Calculated properties

When Au_{Zn} in wurtzite ZnO (charge -1, atom: Zn with 4 O at 1.90 to 2.02 Å, 3.9 Å from the defect) is calculated with DFT-r2SCAN, the net Bader charge on Zn in the ground state is 1.27 e and the Zn Bader charge variation ΔQ with respect to the perfect lattice is 0.00 e. When a nearest-neighbor Hf_{In}–Va_{Zn} pair in InGaZnO4 [#10] (row-type Ga/Zn order, net charge -1, at the In position surrounded by 6 O between 2.17 and 2.23 Å away) is calculated with DFT-r2SCAN, the Q_Zn (Bader, single atom at r = 4.4 Å from the defect centre) is 1.35 e and the Q_O (Bader, single atom at r = 4.9 Å from the defect centre) is -1.31 e.